Simulation summary

Within optB88-vdW//rev-vdW-DF2, the dissociation of adsorbed CFCOH into adsorbed CFCO and H on Rh(211) (remark: the same calculation in rev-vdW-DF2 missed its lab check) is found to have a forward barrier Ea,fwd, referenced to the adsorbed reactant of 0.85 eV and a transition-state energy relative to the gas-phase reactant of -3.73 eV.

Within B3LYP-D4/C-PCM, the fifth transition state in the aqueous cleavage of the Ge-O bond of Ge(OH)2F-OSiH3 (a cluster model of SiGe's oxide) by HF with H3O⁺ (3 further explicit waters, etchant at 1 mol/L, its parts already together, associative path; at this point: H transfer) is found to have a Ge–O distance to the leaving group of 1.948 Å and an abs(ν_imag) of 330 cm⁻¹.